DFT results

1. Zr3PtN (space group Cmcm), neutral N vacancy, 30-atom cell: PBEsol density of states within about 0.4 eV of the Fermi level 0.621 states/eV per atom
2. RuBa3N3 (space group P63/m, No. 176), neutral V_N center, 28 atoms/cell: PBEsol density of states within about 0.4 eV of the Fermi level 0.711 states/eV per atom
3. Fe2MnSi (space group Fm-3m, No. 225), Pd_Fe center, 1 out of 16: HSE06 density of states within about 0.4 eV of the Fermi level 0.380 states/eV per atom, spin polarisation near the Fermi level -22.12 %, net spin moment of the cell 58.77 μB, largest spin moment on one atom 3.200 μB
4. Hf3TaSe8 (space group P-3m1), neutral Hf interstitial, 36-atom cell: rVV10 density of states within about 0.4 eV of the Fermi level 0.297 states/eV per atom
5. WC-type WN: LAK density of states within about 0.4 eV of the Fermi level 0.519 states/eV per atom
6. Ga3Sc7N2 (space group Cmmm, No. 65), neutral V_Ga center (next to 2 Ga and 10 Sc), 24 atoms/cell: r2SCAN+SOC density of states within about 0.4 eV of the Fermi level 0.567 states/eV per atom
7. GeSi13C2 (space group Cm, No. 8), neutral V_Si center (site 4 of 10), 32 atoms/cell: vdW-DF-C09 (remark: doubtful: a label or description may not fit the structure that was computed) density of states within about 0.4 eV of the Fermi level 0.152 states/eV per atom
8. CrW3V4 (space group P4/mmm, No. 123), neutral Cr_V center (8-fold site), 32 atoms/cell: r2SCAN density of states within about 0.4 eV of the Fermi level 0.860 states/eV per atom
9. AuRh2Y5 (space group Fmmm, No. 69): PBEsol density of states within about 0.4 eV of the Fermi level 0.884 states/eV per atom
10. SnTi2 (space group Cmcm, No. 63), Sb_Sn center, 1 out of 12: HSE06 density of states within about 0.4 eV of the Fermi level 0.753 states/eV per atom
11. TaW3Se6Te2 (space group P3m1), P substituting for Se (site 6 of 6), 1 in 18: rVV10 density of states within about 0.4 eV of the Fermi level 0.357 states/eV per atom
12. Rh5ZrSi (space group P4/mmm, No. 123), neutral Ar_i center, 28 atoms/cell: SCAN+rVV10 density of states within about 0.4 eV of the Fermi level 0.673 states/eV per atom
13. PtY2Si3 (space group P6/mmm, No. 191), Ge_Si center, 1 out of 12: AM05 density of states within about 0.4 eV of the Fermi level 0.343 states/eV per atom
14. ZrHf3C2N2 (space group R3m, No. 160), B_C center (next to 3 Hf and 3 Zr), 1 out of 8: r2SCAN density of states within about 0.4 eV of the Fermi level 0.215 states/eV per atom
15. NbTa2Hf3C6 (space group P-3m1, No. 164): HSE12s density of states within about 0.4 eV of the Fermi level 0.230 states/eV per atom
16. C11b Cr2Al (space group I4/mmm), Ir substituting for Al, 1 in 9: r2SCAN density of states within about 0.4 eV of the Fermi level 0.783 states/eV per atom